| Compound | Space group | Theory | Remark | Volume [Å^3/atom] |
|---|---|---|---|---|
| scandium aluminum fluoride ScAlF₆ | Fm3̄m | r²SCAN+D3(BJ) | - | 13.8 |
| CSi₃ | P6̄m2 | LDA | - | 14.3 |
| Mn-Fe-Co-Ni compound MnFeCo₂Ni₈ | Fmm2 | HSE06 | doubtful: the cell isn't fully relaxed | 11.7 |
| W-Ru compound WRu₃ | Pm3̄m | r²SCAN+SOC | - | 14.1 |